Calculated properties

1. lanthanum platinum boride (La₂Pt₄B) (No. 11), (100)-oriented surface: r²SCAN WF 3.6 eV
2. Al2 O7 Si2 (No. 15): r2SCAN+rVV10 density 3.22 g/cm^3, E_compound − E_competing phases 13 meV/atom, cohesive energy per atom 6.56 eV/atom; vs measured: Al2 O7 Si2 (metakaolinite): density = 2.6 g/cm³ (298 K)
3. magnesium cobalt lead germanide (Mg₁₆Co₁₅PbGe₁₆) (No. 121): r²SCAN B_0 84 GPa
4. Cd3 S1 Se2 (No. 9), (010)-oriented surface: RPBE RPBE adsorption energy of H 1.08 eV
5. alpha-BaCu₂S₂: the study of doping limits (r2SCAN, against HSE06's band edges) E_C − E_F at the n-type doping limit 1.59 eV, p-type doping limit above the VBM -0.56 eV, larger of the n-type and p-type doping limits 1.59 eV
6. Cs2ZnBr4 (Pnma): r2SCAN+rVV10 net magnetic moment μ 0.0 μB per atom
7. Ba-Ni-Rh compound Ba₂Ni₂Rh (No. 164): r²SCAN net magnetic moment μ 0.0 μB per atom
8. CaB2C6 (P6/mmm): r²SCAN net magnetic moment μ 0.0 μB per atom
9. SmCu4P2 (P42/mnm): r²SCAN formation energy -0.6 eV/atom
10. lanthanum tin oxide (La₄SnO₈) (No. 12): r2SCAN+U+rVV10 net magnetic moment μ 0.0 μB per atom
11. Ti-Tc-Al compound Ti₃Tc₂Al (No. 123): r²SCAN elongation of the equilibrium crystal shape 1, flatness of the equilibrium crystal shape 1.2, fraction of the Wulff shape covered by the predominant {hkl} family 22.1 %, Wulff-averaged surface energy 2.42 J/m2, formation energy of a 5 nm nanoparticle -0.294 eV/atom, sphericity of the Wulff shape 0.95
12. As1 Bi2 S2 (No. 12): G₀W₀@r2SCAN calculated E_g (G0W0) 0.69 eV